tetragonal TiMoPd in P4/nmm, tetragonal was studied in DFT-r2SCAN, where its lattice constant a equals 3.166 Å, its lattice constant c equals 9.255 Å, its density equals 8.957 g/cm³, its mean distance to the nearest neighbour equals 2.632 Å and its mean distance from Ti to its 14 nearest neighbours equals 2.895 Å.
Within DFT-r2SCAN, tetragonal TaCo8 in I4/mmm, tetragonal is found to have a lattice constant a of 7.600 Å, a lattice constant c of 3.552 Å, a density of 10.56 g/cm³, a mean distance to the nearest neighbour of 2.423 Å and a shortest distance between two atoms of 2.403 Å.
Within DFT-r2SCAN, Ga substituting for Ge in Ag2GeTe3 in Cc (1 in 6) is found to have a lattice constant a of 7.640 Å, a lattice constant b of 13.52 Å, a lattice constant c of 7.622 Å, a mean distance from the doped site to its 4 nearest neighbours of 2.645 Å and a change in volume per atom of -0.534 %.
Within DFT-r2SCAN, rhombohedral Sc4Rh2Ga in R-3m, rhombohedral is found to have a lattice constant a of 4.590 Å, a lattice constant c of 22.00 Å, a density of 5.651 g/cm³, a mean distance to the nearest neighbour of 2.747 Å and a shortest distance between two atoms of 2.726 Å.
Within DFT-HSE06, Cl on the O site (ClO) (site 2 of 4) in triclinic CaSbO4 in P-1, triclinic (substituted fraction x = 1/16) is found to have a lattice constant a of 5.237 Å, a lattice constant b of 5.617 Å, a lattice constant c of 6.346 Å, a mean distance from the doped site to its nearest neighbour of 2.689 Å and a change in volume per atom of 3.318 %.
orthorhombic ordered Sn0.5Ge0.25Si0.25 in I212121, orthorhombic was studied in DFT-r2SCAN, where its lattice constant a equals 6.058 Å, its lattice constant b equals 6.061 Å and its lattice constant c equals 12.09 Å.
Within DFT-r2SCAN, Hg substituting for Au in CsAuZnTe2 in Cmme (12.5% Hg) is found to have a lattice constant a of 6.652 Å, a lattice constant b of 14.67 Å, a lattice constant c of 7.273 Å, a mean distance from the doped site to its 2 nearest neighbours of 2.958 Å and a change in volume per atom of 1.018 %.
tetragonal MgTa2Pd9 in P4/mmm, tetragonal was studied in DFT-r2SCAN, where its lattice constant a equals 3.930 Å and its lattice constant c equals 11.81 Å.